The H_i-C_N complex in hexagonal boron nitride (at the measured lattice, charge -1, spin 1/2, about C3v symmetry, nucleus: B with 2 N at 1.45 Å and 1 C at 1.51 Å, 2.16 Å from the atom with the most spin, mean of 3 alike) was studied in DFT-HSE06 (remark: this charge is never the stable one), where its quadrupole coupling eQVzz/h of ¹¹B equals 3.98 MHz, its field-gradient asymmetry η equals 0.36, its net spin on the atom (in its Voronoi cell) equals 0.070 electrons, its net s spin on the atom (in its PAW sphere) equals 0.003 electrons and its net p spin on the atom (in its PAW sphere) equals 0.037 electrons. The Ca_Ga-B_Ga complex in wurtzite gallium(III) nitride in P63mc (charge 0, spin 1/2, about Cs symmetry, nucleus: B with 3 N at 1.45 to 1.54 Å, part of the defect, 2.9 Å from the atom with the most spin) was studied in DFT-HSE06, where its quadrupole coupling eQVzz/h of ¹¹B equals 3.37 MHz, its field-gradient asymmetry η equals 0.28, its net spin on the atom (in its Voronoi cell) equals -0.001 electrons and its net p spin on the atom (in its PAW sphere) equals -0.004 electrons. Within r2SCAN on HSE06 geometries, the F_O-B_Si complex in hafnon (hafnium orthosilicate) (charge +1, spin 1/2, about Cs symmetry, nucleus: B with 3 O at 1.35 to 1.43 Å, part of the defect, 1.43 Å from the atom with the most spin) is found to have a quadrupole coupling eQVzz/h of ¹¹B of 3.32 MHz and a net spin on the atom (in its Voronoi cell) of -0.020 electrons.